Calculated properties

When PtSeTe(11-20) (space group P3m1) (3.9 Å film) is calculated with PET-OMAD-S (machine-learned potential), the surface energy is 0.72 J/m².
When BaPbSO$_{6}$(110) (space group F-43m) (8.8 Å film) is calculated with DFT-PBEsol (remark: doubtful: the cell's symmetry or starting geometry may have kept it from a lower structure), the surface energy is 0.58 J/m².
We ran DFT-PBEsol on the (100) surface of HfTiAg (space group I4mm) (4.6 Å film) and found that its surface energy is 2.00 J/m².
When PdIr(10-11) (space group R-3m) (7.1 Å film) is calculated with DFT-PBE (remark: doubtful: it includes the strain energy of another functional's geometry), the surface energy is 1.95 J/m².
We ran PW91 on the (110) surface of fluorite-type PtAl2 (space group Fm-3m) (12.6 Å film) (remark: doubtful: it includes the strain energy of another functional's geometry) and found that its surface energy is 1.29 J/m².
When BTaO$_{4}$(110) (space group I4$_{1}$/amd) (13.2 Å film) is calculated with PET-MAD-S 1.6 (machine-learned potential), the surface energy is 1.87 J/m².
We ran PET-OMAD-S (machine-learned potential) on the (11-20) surface of SnHfGe2 (space group R3m) (6.5 Å film) (remark: doubtful: the cells may differ in a second way, such as a distortion that only some of them made, so their differences needn't come from the stated change) and found that its surface energy is 0.36 J/m².
When ferroelectric orthorhombic zirconium oxide(100) (5.3 Å film) is calculated with RPBE (remark: doubtful: it includes the strain energy of another functional's geometry), the surface energy is 0.70 J/m². In the lab, ZrO2 (monoclinic, P21/c) shows a mean surface energy of 3.4 J/m² (surface enthalpy, anhydrous surface, averaged over facets, calorimetry on nanoparticles).
When Ti$_{3}$SeS$_{2}$(010) (space group Cm) (9.8 Å film) is calculated with RPBE (remark: doubtful: it includes the strain energy of another functional's geometry), the surface energy is 1.34 J/m².
When the (110) surface of zinc-blende CdS (space group F-43m) (10.3 Å film) is calculated with DFT-PBEsol, the surface energy is 0.43 J/m².
When the (010) surface of In3AlGaAs5 (space group Cm) (6.3 Å film) is calculated with r²SCAN+D3(BJ)-ATM (remark: doubtful: it includes the strain energy of another functional's geometry), the surface energy is 0.79 J/m².
We ran MACE-MPA-0 (machine-learned potential) on NiCu(110) (space group C2/m) (4.7 Å film) and found that its surface energy is 2.00 J/m².